Computed values

MgCdTe2 (P-4m2), biaxially strained by +3% in the (001) plane
functional: r²SCAN
strain normal to the (001) plane: -4.244 %